First-principles data

| Formula | Case | Theory | Remark | Core-level Si 2p binding-energy shift (relative to the same atom without the defect) [eV] | Initial-state part of the Si 2p shift (relative to the same atom without the defect) [eV] | Final-state (screening) part of the Si 2p shift (relative to the same atom without the defect) [eV] |
|---|---|---|---|---|---|---|
| SiO2 on Si(001) under 1.5% biaxial compression | Si atom (bonded to 1 H at 1.70 Å and 4 Si at 2.32 to 2.46 Å; bonded to the added H; 7.9 Å into the Si from the interface) at interstitial H (charge -1; 9.0 Å into the Si from the interface) in a stack | PBEsol ΔSCF on HSE06 geometries | atoms' shifts narrowly missed their lab check; one small model of the interface; the frozen core made Si's shifts 12% too large in test molecules | -0.38 | -0.38 | 0.00 |